Simulation summary

* baddeleyite-type HfO2, hafnium-site mercury, net spin 1 μB at charge -3 and 0 μB at charge -4, in a metastable form at charge -4: DD-r2SCAN (remark: one charge is never the lowest (negative U); one vibration describes it poorly; the host also self-traps holes; such values missed their lab check) emission width at 0 K (hole capture at charge -4) 0.44 eV